InGaSeTe [P3m1]
functional: DFT-LDA
formation energy per atom: -0.37 eV per atom